DFT results

When monoclinic Mg₆Sb₂PAs (C2/m) is calculated with DFT-PBEsol (remark: doubtful: the cell and its end members may not have kept one structure), the mixing energy relative to Mg₆P₃As and Mg₆Sb₃As in the R-3m structure is 3.915 meV per atom. We ran DFT-PBEsol on Mg6SbP2As (C2/m) (remark: doubtful: the cell and its end members may not have kept one structure) and found that its mixing energy relative to Mg₆P₃As and Mg₆Sb₃As in the R-3m structure is 3.365 meV per atom.